{"formula": "Cr7Sn intermetallic", "sg": "I4/mmm, #139", "xc": "DFT (PBEsol)", "remark": "doubtful", "volumetric mass density [g/cc]": 8.051, "average nearest-neighbor distance [Å]": 2.481, "unit cell dimension a [Å]": 4.085, "cell parameter along the c axis [Å]": 11.93, "mean Sn-site bond distance (CN = 14) [Å]": 2.743}